Simulation summary

transition-state theory on r2SCAN+rVV10 gives the reaction MoCl5 → MoCl4* + Cl* at a full inhibitor layer of ethanol (bound by EtOH → C2H5O* + ½ H2; 6.7 per nm²) on pristine TiN(100) (in-plane cell area 1.78 nm², pressure of the gas 10 Pa) (remark: not checked against measurements; a product has no bond to the surface, and might desorb; an unconfirmed saddle; each molecule is taken to wait as the bound ion; with estimated vibrations) a log10 of the reverse rate constant in s⁻¹ at 400 °C of 6.7.
transition-state theory on optB88-vdW//r2SCAN+rVV10 gives the reaction HfCl4 → HfCl3* + Cl* at a full inhibitor layer of 1-hexyne (bound by BuCCH → C6H9* + ½ H2; 5.4 per nm²), less one molecule per cell, on clean W(110) (in-plane cell area 1.48 nm², pressure of the gas 10 Pa) (remark: not checked against measurements; from a constrained structure, not a true saddle; other bonds change too; the top may be a constrained point on the way into the layer; with estimated vibrations) a log10 of the reverse rate constant in s⁻¹ at 250 °C of 4.6.
transition-state theory on rev-vdW-DF2//r2SCAN+rVV10 predicts that the reaction MoCl5 → MoCl4* + Cl* at a full inhibitor layer of pyridine (bound by pyridine → pyridine*; 2.5 per nm²) on bare Ru(0001) (1.57 nm² cell, gas at 10 Pa) (remark: not checked against measurements; includes a rearrangement of the surface; the inhibitors move aside, over an unknown barrier; with estimated vibrations) has a log10 of the reverse rate constant in s⁻¹ at 400 °C of 10.5 and a log10 of the fraction of impinging molecules that react at 400 °C of 0.0.
transition-state theory on r2SCAN+rVV10 predicts that the reaction MoO2Cl2 → MoO2Cl* + Cl* at a full inhibitor layer of bis(dimethylamino)dimethylsilane (bound by SiMe2(NMe2)2 → SiC6H17N2* + ½ H2; 2.0 per nm²) on clean Mo(110) (in-plane cell area 1.54 nm², pressure of the gas 10 Pa) (remark: not checked against measurements; from a constrained structure, not a true saddle; the inhibitors move aside, over an unknown barrier; the top may be a constrained point on the way into the layer; with estimated vibrations) has a log10 of the reverse rate constant in s⁻¹ at 400 °C of -13.2 and a log10 of the fraction of impinging molecules that react at 400 °C of 0.0.